Calculated properties

α-cristobalite SiO2(101) slab bearing 4.9 single silanols (≡Si-OH) per square nanometer of surface, band of the antisymmetric Si-O stretch of O bonded to C and Si (mixed with the skeletal bend at Si bonded to C and three O; one mode per cell) at the reacting site after the step O-H* + SiPh(OMe)3 → O-SiPh(OMe)2* + MeOH, 1.6 nm² supercell
functional: rev-vdW-DF2
remark: such values missed their lab check in r2SCAN+rVV10; the product may have lower forms
harmonic wavenumber: 778 cm-1

H-covered Si(110), band of the bend of GeH bonded to three Si (2 modes per cell) at the reacting site before the step H* + H* → H2(g) (at two bonded surface atoms (Si-H and Ge-H)), 1.3 nm² cell
functional: PBEsol
harmonic wavenumber (intensity-weighted mean): 553 cm-1

β-Si3N4(0001) with surface densities of 6.0 nm⁻² for NH2 and 6.0 nm⁻² for NH, band of the scissor of NH2 bonded to Si (3 modes per cell) at the reacting site after the step N-H* + Hf(MeCp)2Me(OMe) → N-Hf(MeCp)2(OMe)* + CH4, 1.5 nm² supercell
functional: r2SCAN+rVV10
remark: such values missed their lab check in r2SCAN+rVV10; the product may have lower forms
harmonic wavenumber (intensity-weighted mean): 1524 cm-1
harmonic wavenumber with D in place of H: 1135 cm-1